Simulation summary

Q: What does WC give for CuAuTe2 in R-3m (on the lattice of CuSbTe2)?
A: The DOS within ~0.2 eV of E_F is 0.573 states/eV per atom and the average Fermi velocity is 7.533 10⁵ m/s.